Calculated properties

formula & theory & remark & result \\
\hline
film of ZrS$_2$(0001) (P-3m1) on MgPSe$_3$(0001) (R-3) & r²SCAN+rVV10 & - & interfacial work of separation 0.288 J m⁻²; shortest nearest-neighbour distance across the interface 3.73 Å; interface dipole potential step ΔV 0.0929 eV \\
film of CaSnO$_3$(01-12) (R-3) on InAs(110) (F-43m) & r²SCAN+rVV10 & - & interfacial work of separation 0.643 J m⁻²; shortest nearest-neighbour distance across the interface 2.16 Å; interface dipole potential step ΔV -0.767 eV \\
P4/nmm LaCuOSe(100) on P4/nmm PbBrF(001) & r²SCAN+rVV10 & - & interfacial work of separation 0.447 J m⁻²; shortest nearest-neighbour distance across the interface 3.25 Å; interface dipole potential step ΔV -0.721 eV \\
film of CuInS$_2$(110) (I-42d) on AlAs(110) (F-43m) & r²SCAN+rVV10 & - & interfacial work of separation 1.64 J m⁻²; shortest nearest-neighbour distance across the interface 2.30 Å; interface dipole potential step ΔV -0.0136 eV \\
film of HfSiS(001) (P4/nmm) on LiPb(10-11) (R-3m) & r²SCAN+rVV10 & - & interfacial work of separation 0.957 J m⁻²; shortest nearest-neighbour distance across the interface 2.59 Å; CPD 1.90 eV \\
film of W$_5$Si$_3$(100) (I4/mcm) on CaO(100) (Fm-3m) & r²SCAN+rVV10 & this method failed a lab check: work of separation & interfacial work of separation 2.00 J m⁻² \\
film of Ti(0001) (P6$_3$/mmc) on Ba$_4$As$_2$O(001) (I4/mmm) & r²SCAN+rVV10 & this method failed a lab check: work of separation & interfacial work of separation 1.51 J m⁻² \\
film of InTaO$_4$(110) (P2/c) on ZnGeP$_2$(110) (I-42d) & r²SCAN+rVV10 & - & interfacial work of separation 1.41 J m⁻²; shortest nearest-neighbour distance across the interface 1.85 Å; interface dipole potential step ΔV -0.279 eV \\
film of YZn(110) (Pm-3m) on ScNiSb(110) (F-43m) & r²SCAN+rVV10 & this method failed a lab check: work of separation & interfacial work of separation 2.39 J m⁻² \\
film of K$_2$MgH$_4$(001) (I4/mmm) on Si(100) (Fd-3m), fit 3 & r²SCAN+rVV10 & - & interfacial work of separation 0.708 J m⁻²; shortest nearest-neighbour distance across the interface 1.54 Å; interface dipole potential step ΔV -2.12 eV \\
film of TaAs$_2$(20-1) (C2/m) on BaTiF$_6$(11-20) (R-3m) & r²SCAN+rVV10 & this method failed a lab check: work of separation & interfacial work of separation 0.309 J m⁻² \\
P4/mcc NbTe4(111) on P63/mmc MoS2(0001) & r²SCAN+rVV10 & this method failed a lab check: work of separation & interfacial work of separation 0.230 J m⁻² \\
film of BN(0001) (P6$_3$/mmc) on CaMoO$_4$(101) (I4$_1$/a) & r²SCAN+rVV10 & - & interfacial work of separation 0.371 J m⁻²; shortest nearest-neighbour distance across the interface 2.34 Å; interface dipole potential step ΔV -0.0819 eV \\
film of K$_2$Se$_3$(110) (Cmc2$_1$) on AgScSe$_2$(0001) (P-3m1), fit 2 & r²SCAN+rVV10 & - & interfacial work of separation 0.766 J m⁻²; shortest nearest-neighbour distance across the interface 2.53 Å; interface dipole potential step ΔV -0.753 eV \\
film of NbB$_2$(0001) (P6/mmm) on Ru(0001) (P6$_3$/mmc) & r²SCAN+rVV10 & - & interfacial work of separation 5.83 J m⁻²; shortest nearest-neighbour distance across the interface 2.51 Å; CPD -0.524 eV \\
film of Ir(100) (Fm-3m) on KAuO$_2$(010) (Pmmm) & r²SCAN+rVV10 & this method failed a lab check: work of separation & interfacial work of separation 0.445 J m⁻² \\
film of Pt(111) (Fm-3m) on ZrN(100) (Fm-3m) & r²SCAN+rVV10 & - & interfacial work of separation 3.85 J m⁻²; shortest nearest-neighbour distance across the interface 2.68 Å; CPD 3.57 eV \\
bixbyite-type Sc$_2$O$_3$(110) with a Bi(0001) overlayer & r²SCAN+rVV10 & this method failed a lab check: a work of adhesion's change between two substrates & interfacial work of separation 0.410 J m⁻²; work of adhesion (limited to the metal's work of cohesion) 0.415 J m⁻²; angle of contact 70.6 ° \\
P42/mnm SnO2(110) on P3221 CaIr2P2(10-10) & r²SCAN+rVV10 & - & interfacial work of separation 1.80 J m⁻²; shortest nearest-neighbour distance across the interface 2.21 Å; interface dipole potential step ΔV 2.48 eV \\
I213 Hg3S2Cl2(100) on I-42d CuPN2(101) & r²SCAN+rVV10 & - & interfacial work of separation 1.18 J m⁻²; shortest nearest-neighbour distance across the interface 2.21 Å; interface dipole potential step ΔV 0.594 eV \\
film of AgBr(100) (Fm-3m) on InP(110) (F-43m) & r²SCAN+rVV10 & - & interfacial work of separation 0.805 J m⁻²; shortest nearest-neighbour distance across the interface 2.41 Å; interface dipole potential step ΔV -0.210 eV \\
film of Au(100) (Fm-3m) on LaRh(111) (Cmcm), fit 3 & r²SCAN+rVV10 & - & interfacial work of separation 2.69 J m⁻²; shortest nearest-neighbour distance across the interface 2.73 Å; CPD 1.93 eV \\
film of Nb(110) (Im-3m) on Mg$_2$NF(001) (I4$_1$/amd), fit 4 & r²SCAN+rVV10 & this method failed a lab check: work of separation & interfacial work of separation 1.37 J m⁻² \\
Fm-3m Na2Te(110) on I-42d CuGaS2(110) & r²SCAN+rVV10 & - & interfacial work of separation 0.614 J m⁻²; shortest nearest-neighbour distance across the interface 2.65 Å; interface dipole potential step ΔV -1.61 eV \\
R-3m PtCoO2(01-12) on P6/mmm NdGa2(10-11) & r²SCAN+rVV10 & - & interfacial work of separation 2.29 J m⁻²; shortest nearest-neighbour distance across the interface 1.91 Å; CPD 1.02 eV \\
film of CoSn$_2$(110) (I4/mcm) on Cu$_3$Au(111) (Pm-3m) & r²SCAN+rVV10 & - & interfacial work of separation 2.20 J m⁻²; shortest nearest-neighbour distance across the interface 2.63 Å; CPD -0.329 eV \\
film of TiAl$_3$(112) (I4/mmm) on HoTl(110) (Pm-3m), fit 4 & r²SCAN+rVV10 & - & interfacial work of separation 2.23 J m⁻²; shortest nearest-neighbour distance across the interface 2.81 Å; CPD 0.373 eV \\
film of ZnGeN$_2$(100) (Pna2$_1$) on CaMg$_2$N$_2$(0001) (P-3m1) & r²SCAN+rVV10 & - & interfacial work of separation 1.74 J m⁻²; shortest nearest-neighbour distance across the interface 1.85 Å; interface dipole potential step ΔV 2.07 eV \\
film of HfGeTe$_4$(010) (Cmc2$_1$) on SrTiO$_3$(110) (Pm-3m) & r²SCAN+rVV10 & - & interfacial work of separation 0.356 J m⁻²; shortest nearest-neighbour distance across the interface 2.86 Å; interface dipole potential step ΔV -0.202 eV \\
R-3m GeSb2Te4(0001) on P-3m1 MgCl2(0001) & r²SCAN+rVV10 & - & interfacial work of separation 0.182 J m⁻²; shortest nearest-neighbour distance across the interface 3.71 Å; interface dipole potential step ΔV 0.0593 eV \\
film of AgScO$_2$(0001) (R-3m) on ZnO(0001)A (P6$_3$mc) & r²SCAN+rVV10 & - & interfacial work of separation 1.69 J m⁻²; shortest nearest-neighbour distance across the interface 2.03 Å; interface dipole potential step ΔV -1.25 eV \\
film of AcOCl(001) (P4/nmm) on CdSnP$_2$(100) (I-42d) & r²SCAN+rVV10 & - & interfacial work of separation 0.330 J m⁻²; shortest nearest-neighbour distance across the interface 3.20 Å; interface dipole potential step ΔV 0.118 eV \\